Computed values

Crystal, Case, Functional, Remark, Iridium–oxygen bond length [Å], Minimum Ir–Ir bond length [Å], Longest Ir–Ir bond [Å], Ir–O bond length to the adsorbate [Å]
Ir(111) surface with a 1/4 ML (2×2) oxygen overlayer in fcc hollow sites, "surface Ir atom (bonded to O and 9 Ir, and to O of the adsorbate; 1.1 Å below the adsorbate-free surface's top heavy atom) beside intact adsorbed RuO4, adsorbed at a surface density of 0.98 × 10¹⁴ per cm²", r2SCAN+rVV10, a bond of the surface opens, 2.06, 2.60, 2.97, 2.02